Simulation summary

the reaction Al(MeCp)Cl* → Al(MeCp)* + Cl* on Al-terminated D023-ZrAl3(110)
functional: rev-vdW-DF2
remark: this method puts whole depositions too far uphill
reaction energy for separately adsorbed reactants and products: -0.04 eV